| compound | space group | system | functional | remark | result |
|---|---|---|---|---|---|
| C | Fd-3m | Cr at a substitutional site (CrC), most stable configuration of each charge state | DFT-HSE06 | - | lowest principal value of the elastic dipole (positive if it expands the crystal) (charge -1, Fermi level at the valence band top) 27.6 eV; middle principal value of the elastic dipole (positive if it expands the crystal) (charge -1, Fermi level at the valence band top) 27.6 eV; highest principal value of the elastic dipole (positive if it expands the crystal) (charge -1, Fermi level at the valence band top) 33.7 eV |
| zinc-blende BN | - | substitutional Mg impurity at the B site (MgB), most stable configuration of each charge state | HSEsol | not checked against measurements | lowest principal value of the elastic dipole (positive if it expands the crystal) (charge 0) 21.5 eV; middle principal value of the elastic dipole (positive if it expands the crystal) (charge 0) 26.9 eV; highest principal value of the elastic dipole (positive if it expands the crystal) (charge 0) 26.9 eV |
| α-Al2O3 | R-3c | F on O's site next to Zn on Al's site, in its lowest form at each charge | HSEsol | not checked against measurements | lowest principal value of the elastic dipole (positive if it expands the crystal) (charge -2, Fermi level at the valence band top) 4.8 eV; middle principal value of the elastic dipole (positive if it expands the crystal) (charge -2, Fermi level at the valence band top) 24.1 eV; highest principal value of the elastic dipole (positive if it expands the crystal) (charge -2, Fermi level at the valence band top) 28.6 eV |
| diamond cubic Si | Fd-3m | In on Si's site next to interstitial Ni, in its lowest form at each charge | DFT-r2SCAN | - | lowest principal value of the elastic dipole (positive if it expands the crystal) (charge 0) 4.1 eV; middle principal value of the elastic dipole (positive if it expands the crystal) (charge 0) 12.0 eV; highest principal value of the elastic dipole (positive if it expands the crystal) (charge 0) 14.4 eV |
| β-Ga2O3 | - | defect pair of a substitutional Be impurity at the Ga site and a substitutional C impurity at the O site (BeGa–CO), most stable configuration of each charge state | DD-r2SCAN | the pair may not be bound; not checked against measurements | lowest principal value of the elastic dipole (positive if it expands the crystal) (charge -1, Fermi level at the valence band top) -14.6 eV; middle principal value of the elastic dipole (positive if it expands the crystal) (charge -1, Fermi level at the valence band top) 3.3 eV; highest principal value of the elastic dipole (positive if it expands the crystal) (charge -1, Fermi level at the valence band top) 4.9 eV |
| monoclinic HfO2 | P21/c | defect pair of a substitutional Ba impurity at the Hf site and a substitutional Nb impurity at the Hf site (BaHf–NbHf), most stable configuration of each charge state | DFT-HSE06 | not checked against measurements | lowest principal value of the elastic dipole (positive if it expands the crystal) (charge -1, Fermi level at the valence band top) 13.4 eV; middle principal value of the elastic dipole (positive if it expands the crystal) (charge -1, Fermi level at the valence band top) 23.0 eV; highest principal value of the elastic dipole (positive if it expands the crystal) (charge -1, Fermi level at the valence band top) 31.1 eV |
| wurtzite GaN | P63mc | Li on Ga's site next to interstitial H, in its lowest form at each charge | DD-r2SCAN | not checked against measurements | lowest principal value of the elastic dipole (positive if it expands the crystal) (charge 0) 4.5 eV; middle principal value of the elastic dipole (positive if it expands the crystal) (charge 0) 6.8 eV; highest principal value of the elastic dipole (positive if it expands the crystal) (charge 0) 7.7 eV |
| zinc-blende InP | F-43m | O on P's site next to Si on In's site, in its lowest form at each charge | DFT-r2SCAN | - | lowest principal value of the elastic dipole (positive if it expands the crystal) (charge +2, Fermi level at the valence band top) -10.7 eV; middle principal value of the elastic dipole (positive if it expands the crystal) (charge +2, Fermi level at the valence band top) -3.4 eV; highest principal value of the elastic dipole (positive if it expands the crystal) (charge +2, Fermi level at the valence band top) -1.5 eV |
| monoclinic ZrO2 | P21/c | Cl on O's site next to Nb on Zr's site, in its lowest form at each charge | DD-r2SCAN | the supercell may bias an open shell's anisotropy; not checked against measurements | lowest principal value of the elastic dipole (positive if it expands the crystal) (charge +1, Fermi level at the valence band top) -6.0 eV; middle principal value of the elastic dipole (positive if it expands the crystal) (charge +1, Fermi level at the valence band top) 0.5 eV; highest principal value of the elastic dipole (positive if it expands the crystal) (charge +1, Fermi level at the valence band top) 17.6 eV |
| cubic Y2O3 | Ia-3 | interstitial S atom (S_i), at the lowest point of the migration energy curve | DFT-PBEsol | not checked against measurements | lowest principal value of the elastic dipole (positive if it expands the crystal) (charge +2, Fermi level at the valence band top) 7.5 eV; middle principal value of the elastic dipole (positive if it expands the crystal) (charge +2, Fermi level at the valence band top) 16.5 eV; highest principal value of the elastic dipole (positive if it expands the crystal) (charge +2, Fermi level at the valence band top) 17.9 eV |
| alpha-quartz GeO2 | P3121 | C on O's site next to a vacancy of O, in the lowest form on its migration path | DFT-r2SCAN | a rival form or path lies close; not checked against measurements | lowest principal value of the elastic dipole (positive if it expands the crystal) (charge -2, Fermi level at the valence band top) -9.2 eV; middle principal value of the elastic dipole (positive if it expands the crystal) (charge -2, Fermi level at the valence band top) -6.6 eV; highest principal value of the elastic dipole (positive if it expands the crystal) (charge -2, Fermi level at the valence band top) 3.3 eV |
| AlN | - | defect pair of a substitutional Hf impurity at the Al site and a substitutional Li impurity at the Al site (HfAl–LiAl), most stable configuration of each charge state | DD-r2SCAN | not checked against measurements | lowest principal value of the elastic dipole (positive if it expands the crystal) (charge 0) 7.1 eV; middle principal value of the elastic dipole (positive if it expands the crystal) (charge 0) 17.7 eV; highest principal value of the elastic dipole (positive if it expands the crystal) (charge 0) 19.5 eV |
| GaAs | - | substitutional Cr impurity at the Ga site (CrGa), most stable configuration of each charge state | DFT-HSE06 | - | lowest principal value of the elastic dipole (positive if it expands the crystal) (charge -1, Fermi level at the valence band top) -1.5 eV; middle principal value of the elastic dipole (positive if it expands the crystal) (charge -1, Fermi level at the valence band top) 3.3 eV; highest principal value of the elastic dipole (positive if it expands the crystal) (charge -1, Fermi level at the valence band top) 3.3 eV |
| 4H-SiC | P63mc | defect pair of a substitutional Al impurity at the Si site and a substitutional B impurity at the Si site (AlSi–BSi), most stable configuration of each charge state | DFT-HSE06 | not checked against measurements | lowest principal value of the elastic dipole (positive if it expands the crystal) (charge -1, Fermi level at the valence band top) -2.7 eV; middle principal value of the elastic dipole (positive if it expands the crystal) (charge -1, Fermi level at the valence band top) -0.8 eV; highest principal value of the elastic dipole (positive if it expands the crystal) (charge -1, Fermi level at the valence band top) 4.3 eV |
| beta-Si3N4 | P63/m | defect pair of a Si antisite on the N site and a Si antisite on the N site (SiN–SiN), most stable configuration of each charge state | DFT-r2SCAN | not checked against measurements | lowest principal value of the elastic dipole (positive if it expands the crystal) (charge -2, Fermi level at the valence band top) 9.8 eV; middle principal value of the elastic dipole (positive if it expands the crystal) (charge -2, Fermi level at the valence band top) 42.1 eV; highest principal value of the elastic dipole (positive if it expands the crystal) (charge -2, Fermi level at the valence band top) 57.3 eV |
| zinc-blende Si0.5Ge0.5 | - | substitutional Au impurity at the Si site (AuSi), atomically ordered alloy, global-minimum geometry for each charge state q | DD-r2SCAN | the spin is unsure; not checked against measurements | lowest principal value of the elastic dipole (positive if it expands the crystal) (charge 0) -3.9 eV; middle principal value of the elastic dipole (positive if it expands the crystal) (charge 0) 1.8 eV; highest principal value of the elastic dipole (positive if it expands the crystal) (charge 0) 10.4 eV |